Simulation summary

We ran LDA on polar orthorhombic (Pca21) HfO2 with Al on 6.25% of the cation sites and compensating vacancies on 1.56% of the O sites ((001) film at +1% biaxial strain, one quasi-random Hf30Al2O63 cell) (remark: not checked against measurements) and found that its one third of the trace of the static dielectric tensor at fixed strain is 24.0, its low-frequency dielectric constant along the growth direction at constant strain is 26.8, its ε∞ (mean) is 5.04, its long-axis (a) static dielectric constant, strain-clamped is 20.1, its εb at fixed strain (static) is 25.0 and its clamped static relative permittivity along the polar axis c is 26.8. We ran r2SCAN on an O atom (bonded to 1 In, 1 Ga and 1 Zn; 2.45 Å from the defect) at interstitial H (charge +1; as a hydroxyl; nearest metals Zn at 2.6 Å, In at 2.6 Å, In at 2.6 Å, Zn at 3.0 Å and Ga at 3.0 Å) in amorphous In-Ga-Zn-O (In:Ga:Zn = 2:1:1) (remark: not checked against measurements; a learned potential made the glass; without the cell's charged background, about 0.2 eV higher per unit of positive charge; with the core hole its sign may differ) and found that its initial-state contribution to the O 1s binding energy shift from the average over O atoms in the defect-free film is 0.37 eV and its O 1s binding energy shift in the initial-state approximation, relative to the same atom without the defect is 0.18 eV.